DFT results

- a-InGaZnO4 obtained at a quenching rate of 3 K ps⁻¹, O atom (bonded to 3 In and 1 Zn; 3.34 Å from the defect) at interstitial H (charge -1; as a hydroxyl; nearest metals Ga at 2.4 Å, Ga at 2.4 Å, In at 2.6 Å, In at 2.7 Å and In at 2.9 Å): r²SCAN (remark: such values missed their lab check; a learned potential made the glass; metals trap two of the electrons, and in HSE06 such forms are almost never as stable as charge +1) ¹⁷O C_Q 3.00 MHz, electric-field-gradient (EFG) asymmetry η 0.67